Calculated properties

Within DFT (r2SCAN), MoGaOF2 (space group P4/mmm) (remark: doubtful) is found to have a maximum site-projected spin moment of 1.001 μ_B.
Pt₂Ni₂GeSi₃ (space group Pm) was studied in MACE-MPA-0 (machine-learned potential), where its average volume per atom equals 14.1 Å3/atom.
MgTi₂TaO₆ (space group R3) ((0001) in-plane biaxial strain of +1.6%) was studied in DFT-PBEsol, where its strain energy equals 4.680 meV/atom and its direction-averaged in-plane stress σ_ip (positive for tension) equals 4.563 GPa.
Within DFT-PBEsol, MoCu₈ (space group I4/mmm) is found to have a ρ of 9.382 g cm⁻³, an average distance from each atom to its closest neighbor of 2.457 Å, a unit-cell parameter a of 9.092 Å, a lattice parameter c of 2.588 Å and an average Cu-site bond length (12 nearest neighbors) of 2.593 Å.
Within DFT-PBEsol, Eu₃SnZnTe₅ (space group R3m) ((0001) in-plane biaxial strain of +3%) is found to have a magnetic moment per atom of 2.10 Bohr magnetons per atom.
Within MACE-MPA-0 (machine-learned potential), SrBi₂TiO₆ (space group R3) is found to have a heat of formation of -2.25 eV atom⁻¹.
Within DFT (r2SCAN), CrRhPtPd (space group P4mm) ((100) in-plane biaxial strain of +1.5%) is found to have a mean density of states in a window of roughly ±0.4 eV centred on E_F of 0.832 states/eV per atom, a maximum site-projected spin moment of 2.861 μ_B, a strain energy of 8.257 meV/atom and a direction-averaged in-plane stress σ_ip (positive for tension) of 6.104 GPa.
Within HSE06+D3, alpha-tungsten hexachloride (pressure: 6 GPa) (remark: doubtful) is found to have an average electron effective mass of 0.98 m₀.
YC12 (space group Fm-3m) (on the lattice of YB12) was studied in DFT (r2SCAN), where its calculated band-gap energy equals 0.00 eV.
Within HSE12s, ordered AlP₀.₅As₀.₅ (space group P-3m1) is found to have a mean density of states in a window of roughly ±0.4 eV centred on E_F of 0.142 states/eV per atom.
Within DFT (r2SCAN), Nb₂Rh₂InSb (space group I-42d) (remark: doubtful) is found to have an average electron effective mass of 0.25 m₀.
Y₂ScBN₄ (space group Pmmm) was studied in DFT (r2SCAN) (remark: doubtful: the gap is so narrow that the bands may be crossed or inverted), where its calculated band-gap energy equals 0.06 eV.
Within hybrid DFT (HSE06), SnReS4 (space group C2/m) (remark: doubtful: it includes the strain energy of another functional's geometry) is found to have a heat of formation of -0.34 eV atom⁻¹.
BaCoF6 (space group R-3m) was studied in r2SCAN+rVV10, where its calculated band-gap energy equals 0.83 eV.
Within DFT-PBEsol, Ti₁₀Mn₈FeCu (space group I4/mmm) is found to have an average volume per atom of 12.8 Å3/atom.
Ag₆AsPSe₈ (space group Pm) was studied in DFT (r2SCAN), where its unit-cell parameter a equals 6.711 Å, its b-axis length equals 8.015 Å, its lattice parameter c equals 7.379 Å, its ρ equals 5.794 g cm⁻³, its average distance from each atom to its closest neighbor equals 2.412 Å and its conventional-cell β equals 90.01 °.
Within PET-OMat-S (machine-learned potential), RbCaSbBr₆ (space group P-31m) is found to have a bulk modulus B of 12 GPa.
Within DFT (r2SCAN), MnAgCuAl (space group F-43m) ((001) in-plane biaxial strain of +1%) is found to have a calculated band-gap energy of 0.00 eV.
Within DFT-PBEsol, Hf4FeZn3 (space group P4/mmm) (spins ferromagnetic) is found to have a heat of formation of -0.25 eV atom⁻¹.
AgInSn (space group R3m) was studied in PET-OMAD-S (machine-learned potential) (remark: doubtful: it relaxed to a cell whose proportions differ from the given one's by over 8%), where its average volume per atom equals 22.5 Å3/atom.
Ti₂NbB₄ (space group Immm) was studied in DFT (r2SCAN), where its average volume per atom equals 9.9 Å3/atom.
Within optB88-vdW, Nb4InGaC2 (space group P-6m2) (-1.6% biaxial strain in the (0001) plane) is found to have a mean density of states in a window of roughly ±0.2 eV centred on E_F of 0.448 states/eV per atom.
ScMnGe (space group P-62m) was studied in HISS, where its magnetic moment per atom equals 1.31 Bohr magnetons per atom.
Within DD-PBE0, Rb₃TaTe₄ (space group I-43m) (+3.6% biaxial strain in (001), no Poisson relaxation) is found to have a calculated band-gap energy of 2.64 eV.